nitrided Si(001)/SiO2 stack, Si atom (bonded to 4 O at 1.61 to 1.63 Å; bonded to the added O; 1.6 Å into the amorphous SiO2 from the interface) at an N dangling bond (backed by two Si) with O in place of the N (charge 0; 1.9 Å into the amorphous SiO2 from the interface) in a stack by PBEsol ΔSCF on HSE06 geometries (remark: atoms' shifts narrowly missed their lab check; one small model of the interface; the frozen core made Si's shifts 12% too large in test molecules) -> Si 2p binding energy shift with respect to the same atom without the defect 0.40 eV, contribution of initial-state effects to the silicon 2p XPS shift compared with the same atom without the defect 0.32 eV, Si 2p ΔBE, final-state part (with defect minus without, same atom) 0.08 eV
4H-SiC with a nitrided SiO2 dielectric on its polar faces, Si atom (bonded to 2 O at 1.60 to 1.63 Å, 1 N at 1.74 Å and 1 Si at 2.43 Å; 1.5 Å from the defect's centre; 1.8 Å into the amorphous SiO2 from the interface at the Si face (0001) of 4H-SiC) at an O vacancy (charge 0; 2.0 Å into the amorphous SiO2 from the interface at the Si face (0001) of 4H-SiC) in a stack by PBEsol ΔSCF on HSE06 geometries (remark: atoms' shifts narrowly missed their lab check; one small model of the interface; the frozen core made Si's shifts 12% too large in test molecules; includes this model's interface dipole) -> Si 2p XPS chemical shift from the mean binding energy in the defect-free 4H-SiC interior 1.12 eV, initial-state component of the Si 2p binding-energy shift, referenced to the average peak position inside pristine 4H-SiC 0.57 eV, Si 2p binding energy shift due to final-state effects, relative to the average inside the 4H-SiC with the defect absent 0.55 eV
c-silicon, Se_Si, charge +2, atom: Si with 3 Si at 2.35 Å and 1 Se at 2.51 Å, 2.5 Å from the defect by r2SCAN ΔSCF (remark: such values missed their lab check; one k-point can split like atoms by about 0.3 eV; the frozen core may make Si's shifts 10 to 20% too large; less sure, as charge may have moved towards the hole) -> ΔBE(Si 2p) vs. defect-free bulk 1.42 eV, final-state contribution to the Si 2p core-level shift relative to the perfect crystal -0.09 eV